Calculated properties

Q: What does r2SCAN+rVV10 give for Bi2OS2(001) covered by Cu(100)?
A: The shortest interatomic distance across the interface is 2.46 Å and the dipole potential step across the interface is 0.375 eV.

Q: What does r2SCAN+rVV10 give for BiInO3(100) covered by In(101)?
A: The shortest interatomic distance across the interface is 2.16 Å and the dipole potential step across the interface is -0.270 eV.

Task: estimate the r2SCAN+rVV10 result for Te(10-10) covered by Ta3B2(100).
Answer: shortest interatomic distance across the interface 2.25 Å and dipole potential step across the interface -1.22 eV

Q: What does r2SCAN+rVV10 give for hexagonal BN(0001) covered by PtCoO2(0001)?
A: The shortest interatomic distance across the interface is 2.08 Å and the dipole potential step across the interface is 1.72 eV.